DFT results

Ti2VPt [Ama2]; r²SCAN; density of states within about 0.4 eV of the Fermi energy 0.881 states/eV per atom; Hill-averaged shear modulus GH 90.92 GPa; VRH Young's modulus 235.3 GPa; excess enthalpy over a mechanical mixture of Pm-3n Ti3Pt and Pm-3n V3Pt -15.59 meV per atom; Voigt-Reuss-Hill Poisson ratio ν_VRH 0.294; polycrystalline longitudinal elastic wave velocity vl 5.746 km/s
Cu4Pd3 [R-3, no. 148]; PBEsol (remark: doubtful); density of states within about 0.4 eV of the Fermi energy 0.602 states/eV per atom
CGa4N3Ti8 [P-3m1, no. 164], aluminum incorporated on the gallium sublattice (site 1 of 2), 25% Al; MS-PBEl; density of states within about 0.4 eV of the Fermi energy 0.402 states/eV per atom
Chevrel-phase Mo6NaSe8; r²SCAN; density of states within about 0.4 eV of the Fermi energy 0.471 states/eV per atom
CaLa2Bi9 [P4/mmm], neutral Bi vacancy (site 1 of 4), 24-atom cell; r²SCAN; density of states within about 0.4 eV of the Fermi energy 0.577 states/eV per atom
Ge4IrRh [Fddd, no. 70], indium incorporated on the germanium sublattice, 1 in 16; LDA; density of states within about 0.4 eV of the Fermi energy 0.433 states/eV per atom
Co3Hf2Mn [R-3m, no. 166]; r²SCAN; density of states within about 0.4 eV of the Fermi energy 0.766 states/eV per atom; spin polarization near EF -32.28 %; largest atomic spin magnetic moment 2.852 Bohr magnetons
BiIn3Mg12 [P4/mmm, no. 123], neutral carbon in an interstitial position, 32-atom cell; LDA (remark: doubtful); density of states within about 0.4 eV of the Fermi energy 0.369 states/eV per atom
AsP [R-3m], S substituting for P, 1 in 26; r²SCAN+D3(BJ); density of states within about 0.4 eV of the Fermi energy 0.177 states/eV per atom
In3Ni2 [P-3m1, no. 164], ruthenium incorporated on the indium sublattice (11-fold site), 1 in 18; PBEsol; density of states within about 0.4 eV of the Fermi energy 0.495 states/eV per atom
Al8C3N4 [R-3m, no. 166], magnesium incorporated on the aluminum sublattice (next to 3 C), 1 in 24; v2-sregTM; density of states within about 0.4 eV of the Fermi energy 0.130 states/eV per atom
C3Hf4N4Zr3 [Cm, no. 8], boron incorporated on the carbon sublattice (site 2 of 3), 1 in 9; r²SCAN+SOC; density of states within about 0.4 eV of the Fermi energy 0.230 states/eV per atom
In7MgSr2 [P-4m2, no. 115], neutral native strontium interstitial, 40-atom cell; MS-PBEl; density of states within about 0.4 eV of the Fermi energy 0.339 states/eV per atom
tetragonal AlPt3 [P4/mbm, no. 127], hafnium incorporated on the aluminum sublattice, 1 in 8; r²SCAN; density of states within about 0.4 eV of the Fermi energy 0.541 states/eV per atom
Cu3NiO6 [Cmmm, no. 65], manganese incorporated on the copper sublattice (site 1 of 2), 1 in 9; r²SCAN; density of states within about 0.4 eV of the Fermi energy 0.290 states/eV per atom; spin polarization near EF -22.18 %; total spin moment per cell 14.97 Bohr magnetons
Au5MnZn2 [Pbam, no. 55], neutral manganese antisite on the zinc site, 32-atom cell; r²SCAN+rVV10; density of states within about 0.4 eV of the Fermi energy 0.333 states/eV per atom; spin polarization near EF -16.03 %; total spin moment per cell 21.62 Bohr magnetons; largest atomic spin magnetic moment 4.333 Bohr magnetons